Simulation summary

Q: What does BEEF-vdW give for KEuPSe4 (space group P21/m)?
A: The magnetic moment is 1.00 μB per atom.